{"compound": "Re₂S₃Se", "space_group": "Pm, No. 6", "method": "LDA", "near-Fermi-level density of states (DOS, window half-width ≈ 0.2 eV) [states/eV per atom]": 0.276}